Computed values

A C atom (in C4H10AlO; bonded to 3 H and Al) of reacted AlMe2(OiPr) (split into C4H10AlO (on Ga and N) and CH3 (on Ga)) on GaN(10-10) (clean surface) (surface concentration Γ = 1.01 nm⁻²) was studied in PBEsol ΔSCF on r2SCAN+rVV10 geometries (remark: its lab check passed, but had no case like this; other products may be lower), where its C 1s core-level binding energy (CLBE, from the surface's pre-adsorption vacuum level, aligned to one measured peak) equals 288.88 eV.
Within PBEsol ΔSCF on r2SCAN+rVV10 geometries, a C atom (bonded to 3 H and N; one of 8 alike) of intact adsorbed Ti(NMe2)4 on bare (111)-oriented aluminum surface (surface concentration Γ = 0.91 nm⁻²) (remark: its lab check passed, but had no case like this; partly dissociated, with a bond stretched by over 18%) is found to have a C 1s binding energy (referenced to the Fermi level, calibrated to one measured line) of 285.73 eV.
Within r2SCAN ΔSCF on r2SCAN+rVV10 geometries, a C atom (in C2H5N; bonded to 3 H and N) of reacted SiMe2(NMe2)2 (split into C4H12NSi (on Ta), C2H5N (on Ta) and H (on Ta)) on bare (110)-oriented tantalum surface (surface concentration Γ = 0.81 nm⁻²) (remark: its lab check passed, but had no case like this; other products may be lower) is found to have a C 1s binding energy (referenced to the Fermi level, calibrated to one measured line) of 285.57 eV.
A C atom (in C2H6In; bonded to 3 H and In; one of 2 alike) of reacted InMe3 (split into C2H6In (on O) and CH3 (on Al)) on clean surface of Al2O3 in the amorphous phase (surface concentration Γ = 0.90 nm⁻²) was studied in PBEsol ΔSCF on r2SCAN+rVV10 geometries (remark: its lab check passed, but had no case like this; one small patch, and a learned potential made the glass; other products may be lower), where its C 1s core-level binding energy (CLBE, from the surface's pre-adsorption vacuum level, aligned to one measured peak) equals 289.44 eV.